- NaSrInCl6 in P-31c: r2SCAN+rVV10 shifted to the HSE06 gap refractive index at 589 nm (across c) 1.74, refractive index at 589 nm (along c) 1.72